Computed values

layered perovskite MoSr2O4, [110]–[001] shear strain: +2.4% | v2-sregTM | average DOS within approximately ±0.2 eV of the Fermi level 0.361 states/eV per atom
RhPdMg4 (space group Cmmm) | vdW-DF3-opt2 | average DOS within approximately ±0.2 eV of the Fermi level 0.412 states/eV per atom
Mn3ZrHfGe4 (space group Fmm2) | DFT-r2SCAN | average DOS within approximately ±0.2 eV of the Fermi level 0.320 states/eV per atom | spin polarization near EF 20.82 % | largest local spin magnetic moment μ_spin 2.659 μB
PtBaN (space group P4_2/mmc) | BEEF-vdW | average DOS within approximately ±0.2 eV of the Fermi level 0.328 states/eV per atom
AlInMn2 (space group P4/mmm) | DFT (LDA) | average DOS within approximately ±0.2 eV of the Fermi level 0.494 states/eV per atom | mean carrier speed at the Fermi energy 3.815 10⁵ m/s | spin polarization near EF -26.40 %
B2 YMg (space group Pm-3m) | BLYP | average DOS within approximately ±0.2 eV of the Fermi level 1.316 states/eV per atom | mean carrier speed at the Fermi energy 2.679 10⁵ m/s | Voigt–Reuss–Hill shear modulus 21.55 GPa | Hill-averaged Young's modulus 55.27 GPa | elastic modulus C11 53.71 GPa | elastic modulus C12 36.63 GPa [observed: shear modulus 26.8 GPa (Voigt average from measured stiffnesses), C11 53.3 GPa, C12 36.4 GPa]
PdF2 (space group Fm-3m) | LDA (VWN) | average DOS within approximately ±0.2 eV of the Fermi level 1.836 states/eV per atom | mean carrier speed at the Fermi energy 1.709 10⁵ m/s
SnHf3 (space group P6_3/mmc) | HSE03 | average DOS within approximately ±0.2 eV of the Fermi level 0.689 states/eV per atom
Au3Ag4 (space group I4/mmm) | DFT-r2SCAN | average DOS within approximately ±0.2 eV of the Fermi level 0.249 states/eV per atom
Zn6N (space group P-31m), at the lattice parameters of Cr6N | DFT (LDA) | average DOS within approximately ±0.2 eV of the Fermi level 0.436 states/eV per atom
Cu4AuSr (space group P-6m2) | GAM | average DOS within approximately ±0.2 eV of the Fermi level 0.436 states/eV per atom
Bi2Sn2Mg (space group Cmc2_1) | DFT-PBEsol | average DOS within approximately ±0.2 eV of the Fermi level 0.420 states/eV per atom
Ta2ZrHfN4 (space group R3m) | N12 | average DOS within approximately ±0.2 eV of the Fermi level 0.390 states/eV per atom
PtLaGe2 (space group Cmcm), uniaxially strained by +3.6% along [010], zero transverse strain | DFT-r2SCAN | average DOS within approximately ±0.2 eV of the Fermi level 0.346 states/eV per atom | strain energy per atom 13.59 meV/atom | uniaxial stress (tension positive) 5.615 GPa
AlSbSe4 (space group C2/m) | DFT-HSE06 | average DOS within approximately ±0.2 eV of the Fermi level 0.291 states/eV per atom
Y2Mg (space group I4/mmm) | LDA (VWN) | average DOS within approximately ±0.2 eV of the Fermi level 1.504 states/eV per atom | mean carrier speed at the Fermi energy 1.960 10⁵ m/s
V4AuAlSi2 (space group P-6m2) | DFT (LDA) | average DOS within approximately ±0.2 eV of the Fermi level 0.759 states/eV per atom
SnCuNi2 (space group P4/mmm) | WC | average DOS within approximately ±0.2 eV of the Fermi level 0.566 states/eV per atom | mean carrier speed at the Fermi energy 4.523 10⁵ m/s
full-Heusler SnCo2Mn, +1.5% biaxial strain parallel to (111) | DFT (LDA) | average DOS within approximately ±0.2 eV of the Fermi level 0.348 states/eV per atom | mean carrier speed at the Fermi energy 5.041 10⁵ m/s | spin polarization near EF 78.61 % | largest local spin magnetic moment μ_spin 3.034 μB [observed: unstrained SnCo2Mn (L2_1, Fm-3m): ordered moment 3.6 μB (for Mn)]
InHf2C MAX phase (space group P6_3/mmc), -2% uniaxial deformation along [1-100] | DFT-PBEsol | average DOS within approximately ±0.2 eV of the Fermi level 0.248 states/eV per atom | strain energy per atom 6.016 meV/atom | uniaxial stress (tension positive) -5.581 GPa
Au3Pd2La2 (space group C2/m), +1.5% biaxial strain parallel to (010) | vdW-DF-cx | average DOS within approximately ±0.2 eV of the Fermi level 0.443 states/eV per atom
Nb2Ta5 (space group I4/mmm) | DFT-PBEsol | average DOS within approximately ±0.2 eV of the Fermi level 1.340 states/eV per atom
Ni5Pt2Fe3 (space group P4/mmm) | MN15-L | average DOS within approximately ±0.2 eV of the Fermi level 0.914 states/eV per atom | spin polarization near EF -67.68 % | largest local spin magnetic moment μ_spin 3.147 μB
Sn4CuAuPd4 (space group Pm), uniaxially strained by +3.6% along [010], zero transverse strain | DFT-HSE06 | average DOS within approximately ±0.2 eV of the Fermi level 0.273 states/eV per atom | strain energy per atom 11.75 meV/atom | uniaxial stress (tension positive) 5.302 GPa
Cu2Ag (space group Cmcm) | DFT-HSE06 | average DOS within approximately ±0.2 eV of the Fermi level 0.245 states/eV per atom
Ta2B (space group I4/mcm), +3% biaxial strain parallel to (001) | DFT-PBEsol | average DOS within approximately ±0.2 eV of the Fermi level 0.499 states/eV per atom | strain energy per atom 35.30 meV/atom | avg. in-plane stress (+ = tension) 13.99 GPa
SnCu2Te3 (space group Imm2) | MS-PBEl | average DOS within approximately ±0.2 eV of the Fermi level 0.117 states/eV per atom
Pd3Sc2Y (space group P4/mmm), under 10 GPa | DFT (LDA) | average DOS within approximately ±0.2 eV of the Fermi level 0.671 states/eV per atom
Al4PtCoRh2 (space group R-3m), +2% (0001) biaxial strain, out-of-plane dimension fixed | DFT (LDA) | average DOS within approximately ±0.2 eV of the Fermi level 0.602 states/eV per atom | spin polarization near EF 9.91 % | largest local spin magnetic moment μ_spin 0.514 μB
Cu5Al3 (space group P3m1) | DFT-r2SCAN (remark: doubtful) | average DOS within approximately ±0.2 eV of the Fermi level 0.316 states/eV per atom
HfTe (space group P-6m2) | DFT-r2SCAN | average DOS within approximately ±0.2 eV of the Fermi level 0.114 states/eV per atom
Ag3AuSr4 (space group Pmm2), at the lattice parameters of Sr4AuZn3 | DFT-PBEsol | average DOS within approximately ±0.2 eV of the Fermi level 0.581 states/eV per atom | Voigt–Reuss–Hill shear modulus 16.50 GPa | Hill-averaged Young's modulus 42.97 GPa | νH 0.302 | polycrystalline longitudinal elastic wave velocity vl 3.087 km/s | polycrystalline transverse sound velocity 1.643 km/s